PET-OMat-S (machine-learned potential) run on (11-20)-oriented ordered In0.2Ga0.8Sb surface [R3m], 6.6-Å-thick slab finished: specific surface energy = 0.42 J/m²